Mn₂Co₂PdNi₃ [#25] by PET-OMat-S (machine-learned potential) => bulk modulus 159 GPa
Hg₂SSe [#160], on the lattice of Cd2SSe by PET-OMAD-S (machine-learned potential) => bulk modulus 60 GPa